compound; space group; theory; result
BiSb2AsO6; P2_1, monoclinic; r²SCAN+rVV10; V/N 16.3 Å³ per atom
Sr2H2IBr; P4mm, tetragonal; r2SCAN meta-GGA; total magnetic moment per atom 0.00 μB/atom